Task: estimate the r2SCAN result for BAs [F-43m] (compression ∥ [111], all other σij = 0).
Answer: length of the most stretched B–As bond at 26% compressive strain 2.133 Å